First-principles data

* O vacancy with added F near the interface of orthorhombic Hf$_{0.5}$Zr$_{0.5}$O$_2$(100) on amorphous SiO$_2$, located 3.0 Å inside the orthorhombic Hf$_{0.5}$Zr$_{0.5}$O$_2$ layer from interface 1: HISS (remark: one site in one model; not checked against measurements) binding energy of F relative to a free F atom (positive if bound), charge state +1 before and after binding 7.05 eV, binding energy (positive if bound) relative to a free F atom (Fermi level at the CBM of orthorhombic Hf0.5Zr0.5O2) 4.45 eV
* •N≡Ga3 dangling bond with an added F, near the interface of Si$_3$N$_4$ on polar-face GaN, Si$_3$N$_4$/GaN interface 2, nitrogen-polar (000$\bar{1}$) orientation of the GaN, 1.1 Å into the GaN: r²SCAN (remark: one site in one model; the site was built around H, so may be tight; a lower structure may be missing; not checked against measurements) binding energy of F relative to a free F atom (positive if bound), charge state 0 before and after binding 2.57 eV, E$_{bind}$(F) (relative to the isolated atom, ε$_F$ at the VBM of GaN, positive if exothermic) 2.57 eV